MgB [R-3m] by r2SCAN => colour CIELAB (L*) 85, colour CIELAB (a*) 1, colour CIELAB (b*) 1, colour CIELAB (C*) 2
B2 nickel monoaluminide by r2SCAN => colour CIELAB (L*) 66, colour CIELAB (a*) 2, colour CIELAB (b*) -17, colour CIELAB (C*) 17
Sc8CN3S4 [R-3m] by r2SCAN => colour CIELAB (L*) 54, colour CIELAB (a*) -8, colour CIELAB (b*) -8, colour CIELAB (C*) 12
InTaSe2 [P-6m2] by r2SCAN => colour CIELAB (L*) 66, colour CIELAB (a*) 1, colour CIELAB (b*) -12, colour CIELAB (C*) 12
MgPdPtGa [F-43m] by r2SCAN => colour CIELAB (L*) 80, colour CIELAB (a*) 3, colour CIELAB (b*) 25, colour CIELAB (C*) 26
La3Sn4 [Cmcm] by r2SCAN => colour CIELAB (L*) 77, colour CIELAB (a*) 0.00, colour CIELAB (b*) 3, colour CIELAB (C*) 3
Y4AsPTe2 [P2/m] by r²SCAN+rVV10 => colour CIELAB (L*) 58, colour CIELAB (a*) -1, colour CIELAB (b*) -5, colour CIELAB (C*) 5
Hf3Nb2Ga3 [P63/mcm] by r2SCAN => colour CIELAB (L*) 79, colour CIELAB (a*) -3, colour CIELAB (b*) 5, colour CIELAB (C*) 6